Simulation summary

Within LDA, monoclinic HgTeSe₂ (C2/m) (remark: doubtful: it relaxed to a cell whose proportions differ from the given one's by over 8%) is found to have an atomic volume of 26 Å³/atom.

Within LDA, cubic VAlSr₂O₆ (Fm-3m) (remark: without LO-TO splitting) is found to have a top zone-centre optical mode of 834 cm⁻¹.

Within r2SCAN, tetragonal Rb₂Ca₂SbBi (P4mm) (cell parameters taken from K₂Ca₂SbBi) (remark: without LO-TO splitting) is found to have a top zone-centre optical mode of 204 cm⁻¹.

Within PBEsol, monoclinic Cd₃ZnSr₂Ge₂Si₂ (C2) is found to have an atomic volume of 22 Å³/atom.

cubic Ni₄PtZr (F-43m) (pressure: 5 GPa) was studied in EAM (force field), where its lowest optical-branch frequency at the BZ center (negative for an imaginary mode) equals 100.9 cm⁻¹.

triclinic Ga₂InAlS₄Se₂ (P1) (ε_[010] = +2.4%, uniaxial) was studied in HSE06, where its maximum first-shell Se–neighbour separation r_max equals 2.504 Å and its average strain perpendicular to the loading direction equals -0.471 %.

Within PET-OMAD-S (machine-learned potential), rhombohedral Ga₂Sc₂LuN₅ (R-3m) is found to have a VRH shear modulus G of 102.0 GPa, a Young's modulus E in the Hill approximation of 261.0 GPa, an elastic modulus C11 of 394.2 GPa, an elastic modulus C12 of 128.5 GPa, an elastic modulus C13 of 86.03 GPa and an elastic modulus C33 of 386.3 GPa.

cubic Al₄Lu₃Y (Im-3m) was studied in PBEsol, where its formation energy per atom equals -0.4 eV/atom.